Formula	Space group	Case	Method	Formation energy [eV per atom]
InAlTe3	Cc, no. 9	-	r²SCAN	-0.5
SrAlSbO4	P21/c	-	r²SCAN	-2.6
Au2AgGa	I-4, no. 82	-	PBEsol	-0.1
Al2N	P3m1, no. 156	-	r²SCAN	-0.9
HfGe4Bi5	P2/m, no. 10	-	r2SCAN+rVV10	0.0
Ta2O2N	P2_1/m, no. 11	spin-unpolarized	r²SCAN	-2.1
CoMnO2(BO3)	P2_1/c, no. 14	-	r²SCAN	-1.9
Tl4SiO4	I41/a	-	r²SCAN	-1.5
Cu6ZnSn	R-3m	-	r²SCAN	0.0
HfP2S6	Fdd2	-	r²SCAN	-0.8
CoPt4Be3	P4/mmm, no. 123	-	r²SCAN	-0.6
GaHf2O4	Pmn2_1, no. 31	-	r²SCAN	-3.2
AlOF	Pnma, no. 62	-	HSE06	-3.3
LaGeO2(PO4)	P21/c	-	r2SCAN+rVV10	-2.7
Gd2SnO5	Cm, no. 8	-	r2SCAN+rVV10	-3.1
MnSnS2	Pnma, no. 62	-	r2SCAN+rVV10	-0.8